Computed values

pristine (001) facet of m-HfO2, surface Hf atom (bonded to 4 O, and to O of the adsorbate; 0.8 Å below the adsorbate-free surface's top heavy atom) beside reacted MeOH (split into CH3O (on Hf) and H (on O)), θ = 0.95 nm⁻² by HSE06 ΔSCF on r2SCAN+rVV10 geometries (remark: its lab check passed, but had no case like this; the surface is metastable, as it has a lower form; other products may be lower; less sure for a transition metal in a compound) -> XPS chemical shift of Hf 4f7/2 from the substrate component -0.34 eV